crystal	space group	case	lab value	method	remark	result
Mg2Zn4S4TeSe	Cm, monoclinic	-	-	MACE-MPA-0 (machine-learned potential)	-	isotropic shear modulus μ (Hill approximation) 19.23 GPa; polycrystalline Young's modulus (Hill) 51.45 GPa; maximum zone-centre phonon frequency ω_max of the modelled cell 328.2 1/cm; polycrystalline Poisson's ratio ν (Hill average) 0.338; polycrystalline longitudinal elastic wave velocity vl 4.528 km/s; polycrystalline shear wave velocity 2.241 km/s
PNBr2	Cmc21, orthorhombic	-	-	PBEsol+D3(BJ)	-	calculated energy band gap 3.43 eV
SrLiSbTe3	P21/m	-	-	LDA	-	calculated energy band gap 0.81 eV
ordered HfAuIn0.5Ga0.5	R3m, rhombohedral	superlattice with a 1 + 1 repeat	-	PBEsol	-	incompressibility 132 GPa
TiW2N	P4/nmm, tetragonal	-	-	TM	-	calculated energy band gap 0.00 eV
Ni6MnBi	Fm-3m, cubic	superlattice with a 1 + 1 repeat	-	PBEsol+SOC	-	net magnetic moment μ 0.59 μ_B/atom
NbMoAs2	Imm2, orthorhombic	superlattice with a 1 + 1 repeat	-	vdW-DF3-opt1	doubtful: it includes the strain energy of another functional's geometry	formation energy -0.45 eV atom⁻¹
rhenium ditelluride	P63/mmc, hexagonal	-	ReTe2 (orthorhombic, Pbca): density = 9.712 g/cm³ (X-ray density)	r²SCAN+rVV10	-	D_calc 9.223 g/cm3; average nearest-neighbor distance ⟨dNN⟩ 2.690 Å; lattice parameter along the a axis 3.690 Å; c lattice constant 13.48 Å; average nearest-neighbor distance around Re (CN = 6) 2.690 Å
Nb3Si	Pmmn	-	-	TPSS	-	density of states N(E) averaged over approximately EF ± 0.4 eV 0.766 states/eV per atom
LaCoInGaBi	Pmmm	1 + 1 superlattice	-	PET-OMat-S (machine-learned potential)	-	Debye temperature ΘD from the average sound velocity 208.2 K
Mg4RhNiAuAg	R3m	1 + 1 superlattice	-	r2SCAN	-	calculated energy band gap 0.00 eV
ScAlTe2	P-3m1, trigonal	superlattice with a 4 + 4 repeat	-	LDA	-	density of states N(E) averaged over approximately EF ± 0.4 eV 0.491 states/eV per atom